First-principles data

compound  space group  method  remark  maximum local magnetic moment [Bohr magnetons]  magnetization [T]  abs(P(E_F)) [%]
Ca5Sb3  P63/mcm  r²SCAN+rVV10  the magnetic order is undecided  0.07  0.05  22